Relaxed structures from a DFT study of NH2 adsorbed on Si(111), with one F on each top Si atom

They can include metastable forms and reference structures, such as a clean host or a free molecule. Learned potentials proposed many of the starting structures, and made any amorphous part.

A slab (F9H11NSi54, net moment 1 μB), relaxed in r2SCAN+rVV10 with the first 27 atoms held:
75
Lattice="11.531 0 0 -5.7655 9.9862 0 0 0 27" pbc="T T F"
H 1.922 1.11 5
H 5.766 1.11 5
H 9.609 1.11 5
H 0 4.438 5
H 3.844 4.438 5
H 7.687 4.438 5
H -1.922 7.767 5
H 1.922 7.767 5
H 5.766 7.767 5
Si 1.922 1.11 6.495
Si 5.766 1.11 6.495
Si 9.609 1.11 6.495
Si 0 4.438 6.495
Si 3.844 4.438 6.495
Si 7.687 4.438 6.495
Si -1.922 7.767 6.495
Si 1.922 7.767 6.495
Si 5.766 7.767 6.495
Si 0 0 7.28
Si 3.844 0 7.28
Si 7.687 0 7.28
Si -1.922 3.329 7.28
Si 1.922 3.329 7.28
Si 5.766 3.329 7.28
Si -3.844 6.657 7.28
Si 0 6.657 7.28
Si 3.844 6.657 7.28
Si 7.688 0.01 9.634
Si 5.769 3.334 9.627
Si 9.605 3.334 9.627
Si 1.92 3.352 9.611
Si -3.843 6.668 9.624
Si 0.022 6.652 9.632
Si 3.823 6.652 9.632
Si -1.914 9.985 9.635
Si 5.758 9.983 9.635
Si 0.01 2.229 10.379
Si 3.834 2.231 10.38
Si 7.688 2.226 10.432
Si -1.917 5.559 10.393
Si 5.764 5.559 10.393
Si -3.842 8.883 10.425
Si 0.015 8.871 10.424
Si 3.831 8.87 10.425
Si 1.923 5.549 10.475
Si 0.026 2.268 12.721
Si 3.82 2.265 12.722
Si -1.928 5.555 12.741
Si 5.773 5.555 12.74
Si 7.687 2.217 12.796
Si -3.843 8.897 12.791
Si -0.022 8.908 12.782
Si 3.87 8.911 12.784
Si 1.926 5.672 12.876
Si 1.923 1.147 13.512
Si 5.711 1.161 13.519
Si 9.666 1.165 13.52
Si 7.688 4.449 13.517
Si 0.015 4.479 13.482
Si 3.833 4.475 13.48
Si -1.923 7.763 13.53
Si 5.77 7.763 13.53
Si 1.924 8.323 13.929
N 1.923 6.718 14.713
F 1.922 1.175 15.117
F 5.612 1.208 15.119
F 9.764 1.213 15.12
F -0.031 4.49 15.102
F 3.88 4.49 15.101
F 7.689 4.486 15.122
F -1.87 7.72 15.138
F 5.718 7.719 15.138
F 1.922 9.312 15.203
H 1.101 6.502 15.281
H 2.745 6.498 15.278

A slab (F9H11NSi54, net moment 1 μB), relaxed in r2SCAN+rVV10 with the first 27 atoms held:
75
Lattice="11.531 0 0 -5.7655 9.9862 0 0 0 27" pbc="T T F"
H 1.922 1.11 5
H 5.766 1.11 5
H 9.609 1.11 5
H 0 4.438 5
H 3.844 4.438 5
H 7.687 4.438 5
H -1.922 7.767 5
H 1.922 7.767 5
H 5.766 7.767 5
Si 1.922 1.11 6.495
Si 5.766 1.11 6.495
Si 9.609 1.11 6.495
Si 0 4.438 6.495
Si 3.844 4.438 6.495
Si 7.687 4.438 6.495
Si -1.922 7.767 6.495
Si 1.922 7.767 6.495
Si 5.766 7.767 6.495
Si 0 0 7.28
Si 3.844 0 7.28
Si 7.687 0 7.28
Si -1.922 3.329 7.28
Si 1.922 3.329 7.28
Si 5.766 3.329 7.28
Si -3.844 6.657 7.28
Si 0 6.657 7.28
Si 3.844 6.657 7.28
Si 3.856 0.008 9.605
Si 11.526 0.002 9.625
Si 1.914 3.337 9.627
Si 5.769 3.347 9.637
Si 9.604 3.325 9.631
Si 0.002 6.648 9.629
Si 3.842 6.654 9.639
Si 7.686 6.651 9.625
Si 1.935 9.978 9.64
Si -0.002 2.218 10.417
Si 3.84 2.221 10.38
Si 7.682 2.215 10.422
Si -1.923 5.543 10.417
Si 1.922 5.549 10.438
Si -3.837 8.879 10.36
Si -0.004 8.872 10.392
Si 5.766 5.568 10.457
Si 3.861 8.864 10.453
Si 3.81 2.18 12.714
Si -3.844 8.868 12.674
Si -0.053 8.856 12.734
Si -0.018 2.218 12.775
Si 7.657 2.196 12.78
Si -1.929 5.519 12.773
Si 1.955 5.53 12.797
Si 5.754 5.503 12.823
Si 3.83 8.882 12.823
Si 1.891 1.065 13.492
Si 5.718 1.08 13.505
Si 0.013 4.44 13.532
Si -1.98 7.741 13.505
Si 1.861 7.766 13.522
Si 9.591 1.118 13.551
Si 3.835 4.338 13.611
Si 7.686 4.41 13.553
Si 5.325 7.494 14.005
F 6.425 8.138 14.982
F 1.962 1.076 15.097
F 5.679 1.087 15.112
F 0 4.432 15.138
F -1.976 7.784 15.106
F 1.744 7.822 15.121
F 9.601 1.139 15.155
F 7.717 4.411 15.157
F 4.335 6.918 15.151
N 3.865 4.111 15.298
H 3.713 3.214 15.732
H 3.861 4.877 15.953

A slab (F9H11NSi54, net moment 1 μB), relaxed in r2SCAN+rVV10 with the first 27 atoms held:
75
Lattice="11.531 0 0 -5.7655 9.9862 0 0 0 27" pbc="T T F"
H 1.922 1.11 5
H 5.766 1.11 5
H 9.609 1.11 5
H 0 4.438 5
H 3.844 4.438 5
H 7.687 4.438 5
H -1.922 7.767 5
H 1.922 7.767 5
H 5.766 7.767 5
Si 1.922 1.11 6.495
Si 5.766 1.11 6.495
Si 9.609 1.11 6.495
Si 0 4.438 6.495
Si 3.844 4.438 6.495
Si 7.687 4.438 6.495
Si -1.922 7.767 6.495
Si 1.922 7.767 6.495
Si 5.766 7.767 6.495
Si 0 0 7.28
Si 3.844 0 7.28
Si 7.687 0 7.28
Si -1.922 3.329 7.28
Si 1.922 3.329 7.28
Si 5.766 3.329 7.28
Si -3.844 6.657 7.28
Si 0 6.657 7.28
Si 3.844 6.657 7.28
Si 0.002 0.001 9.641
Si -1.917 3.331 9.63
Si 1.914 3.334 9.627
Si 5.765 3.318 9.604
Si -3.838 6.661 9.626
Si 0.004 6.66 9.629
Si 3.837 6.66 9.623
Si -1.932 9.978 9.638
Si 1.935 9.981 9.64
Si 0 2.219 10.432
Si 3.843 2.224 10.384
Si 7.685 2.226 10.399
Si 5.764 5.545 10.36
Si -1.917 5.551 10.416
Si 1.922 5.55 10.421
Si 0.003 8.88 10.416
Si -3.857 8.867 10.456
Si 3.861 8.867 10.451
Si 3.868 2.28 12.719
Si 7.665 2.276 12.744
Si 5.756 5.526 12.669
Si -0.001 2.208 12.795
Si 1.946 5.541 12.775
Si -1.902 5.56 12.773
Si -3.816 8.88 12.829
Si 0.011 8.907 12.772
Si 3.823 8.88 12.82
Si 1.979 1.159 13.517
Si 5.759 1.152 13.513
Si 9.558 1.152 13.529
Si 0.018 4.439 13.526
Si 7.673 4.505 13.509
Si -1.886 7.773 13.549
Si 1.903 7.756 13.543
Si 3.889 4.47 13.585
Si 5.765 8.294 14.015
F 5.736 7.018 14.999
F 5.743 1.142 15.117
F 9.449 1.224 15.126
F 2.104 1.281 15.116
F 0.03 4.445 15.133
F 7.649 4.503 15.112
F 1.898 7.738 15.149
F 5.782 9.444 15.142
F -1.87 7.756 15.154
N 4.073 4.362 15.275
H 3.532 3.723 15.838
H 4.464 5.118 15.815
